Computed values

- orthorhombic Mg2HgS2Te (space group Imm2, no. 44): MACE-MPA-0 (machine-learned potential) shear modulus (Hill average) 14.32 GPa, Young's modulus (Hill average) 38.58 GPa, Poisson's ratio (Hill average) 0.347, longitudinal speed of sound in a polycrystal 3.731 km/s, transverse speed of sound in a polycrystal 1.804 km/s, elastic Debye temperature 199.4 K